We ran r2SCAN+rVV10 on a free-standing (100) film of 6 cation layers cut from polar orthorhombic (Pca21) ZrO2 (polar axis c, 1×2 cell, bare, doped with 1 Ca for Zr and 1 O vacancy per 51 Å² cell, dopants in the middle layers) (remark: not checked against measurements; the doped film is only metastable; includes a rearrangement of a face) and found that its E_sol per Ca (rocksalt CaO → monoclinic ZrO2) is 1.163 eV per Ca and its abs. change in face-to-face E_vac offset (doped vs. undoped) is 0.39 eV.